First-principles data

- Sr<sub>2</sub>Ru<sub>3</sub>O<sub>8</sub> (C2/m, #12): DFT-r2SCAN calculated least direct gap 0.54 eV
- ordered BeSn<sub>0.5</sub>Si<sub>0.5</sub>P<sub>2</sub> (I-4, #82): DFT-HSE06 calculated least direct gap 1.89 eV, density 3.31 g/cm³, energy above competing phases 23 meV/atom
- dolomite (CaMg(CO<sub>3</sub>)<sub>2</sub>): DFT-HSE06 calculated least direct gap 7.68 eV
- ordered K<sub>0.5</sub>Na<sub>0.5</sub>OH (P2<sub>1</sub>/m, #11): DFT-HSE06 calculated least direct gap 5.08 eV
- KNa2YI6 (R3): DFT-HSE06 calculated least direct gap 4.54 eV
- orthorhombic BeSiN2 (Pna21): DFT-HSE06 calculated least direct gap 6.66 eV, density 3.26 g/cm³ [lab value: density = 3.24 g/cm³ (298 K, X-ray)]
- BaRuO4 (I41/a): DFT-r2SCAN calculated least direct gap 1.07 eV, calculated band gap with spin-orbit coupling 1.00 eV
- LiSm<sub>2</sub>OsO<sub>6</sub> (P2<sub>1</sub>/c, #14): DFT-HSE06 (remark: 4f levels left out) calculated least direct gap 2.61 eV